Computed values

| compound | system | functional | remark | total energy referenced to the rutile polymorph [meV per formula unit] |
|---|---|---|---|---|
| Be-substituted TiO2 in the brookite phase (1 Be replacing Ti, 1 O vacancy, 16-f.u. cell) | lowest arrangement found, stress-free | GGA-PBEsol | the same calculation in r2SCAN+rVV10 missed its lab check; the rutile cell is partly reconstructed; the rutile cell can't hold a distortion that may lower it; the brookite cell is partly reconstructed; these methods wrongly put other TiO2 phases below rutile; the brookite cell's phonons weren't tested | -18.3 |
| α-PbO2-type TiO2 with 1 Zn for Ti and 1 O vacancy in 12 formula units | lowest arrangement found, stress-free | GGA-PBEsol | the same calculation in r2SCAN+rVV10 missed its lab check; these methods wrongly put other TiO2 phases below rutile; the α-PbO2-type cell's phonons weren't tested | 3.0 |
| TiO2:Ga (α-PbO2 structure, 2 Ga_Ti and 1 V_O in the 16-f.u. cell) | lowest arrangement found, stress-free | LDA | the same calculation in r2SCAN+rVV10 missed its lab check; these methods wrongly put other TiO2 phases below rutile; the α-PbO2-type cell's phonons weren't tested | 4.8 |
| anatase cell of 16 TiO2 units in which scandium replaces 1 of the titanium atoms and fluorine replaces 1 of the oxygen atoms | lowest arrangement found, stress-free | LDA | the same calculation in r2SCAN+rVV10 missed its lab check; these methods wrongly put other TiO2 phases below rutile | -20.3 |
| anatase TiO2 with 2 Y for Ti and 2 interstitial H in 8 formula units | lowest arrangement found, stress-free | HSE06 on r2SCAN+rVV10 geometries | the same calculation in r2SCAN+rVV10 missed its lab check; the anatase cell is partly reconstructed; these methods wrongly put other TiO2 phases below rutile | -79.8 |
| α-PbO2 phase of TiO2 with 1 Ba substituting for Ti and 2 F for O per 16-formula-unit cell | lowest arrangement found, stress-free | GGA-PBEsol | the same calculation in r2SCAN+rVV10 missed its lab check; the rutile cell is partly reconstructed; the rutile cell can't hold a distortion that may lower it; the α-PbO2-type cell is partly reconstructed; these methods wrongly put other TiO2 phases below rutile; the α-PbO2-type cell's phonons weren't tested | -62.8 |
| anatase TiO2 with 1 Ga for Ti and 1 V for Ti in 8 formula units | lowest arrangement found, stress-free | r2SCAN+rVV10 | this method missed its lab check; these methods wrongly put other TiO2 phases below rutile | 37.1 |
| α-PbO2-type TiO2 with 2 Al for Ti and 1 O vacancy in 12 formula units | one quasi-random cell, stress-free | GGA-PBEsol | the same calculation in r2SCAN+rVV10 missed its lab check; these methods wrongly put other TiO2 phases below rutile; the α-PbO2-type cell's phonons weren't tested | 6.7 |